Simulation summary

| Compound | Symmetry | System | Method | Remark | Result |
|---|---|---|---|---|---|
| Cd₂HgZn₂S₅ | No. 160 | - | DFT (PBEsol) | - | mean electron mass 0.10 m_e |
| PtCd | No. 123 | - | OFR2 | - | volume 16.8 Å³/atom |
| δ-Al₃Ni₂ | - | -3% uniaxial deformation along [112̄0], cell otherwise fixed | hybrid DFT (HSE06) | - | lowest optical phonon at the zone centre (negative if imaginary) 212.1 cm⁻¹ |
| Sn₂GeSi | No. 8 | - | DFT (PBEsol) | - | bulk modulus 63 GPa |
| Ti₆Nb₂VZn₃ | No. 65 | (001) biaxial strain, ε = -2.4% | PET-OMat-S (machine-learned potential) | - | energy relative to the unstrained cell 4.519 meV/atom; mean in-plane stress, positive in tension -2.091 GPa |
| Sc₃InN₄ | No. 221 | pressure: 3 GPa | DFT (r2SCAN) | - | volume 11.6 Å³/atom |
| RhCu₄Al₃ | No. 156 | - | DFT (PBEsol) | - | bulk modulus 139 GPa |
| SnSiO₄ | No. 82 | - | hybrid DFT (HSE06) | - | theoretical smallest direct gap 5.428 eV |
| YRuIr | No. 74 | (001) biaxial strain, ε = +1.5% | DFT (PBEsol) | - | lowest optical phonon at the zone centre (negative if imaginary) 57.37 cm⁻¹ |
| Ta₂W₂Cu | No. 139 | - | EAM (force field) | without LO-TO splitting | top optical phonon 201 cm-1 |
| Ti₅Sn | No. 65 | - | DFT (r2SCAN) | - | electron-phonon coupling constant λ 0.357; electrons' mean free path at 300 K 2.698 nm |
| W₃Ge | No. 123 | - | r2SCAN+SOC | - | density of states within about 0.2 eV of the Fermi level 0.692 states/eV per atom; mean Fermi velocity 4.577 10⁵ m/s |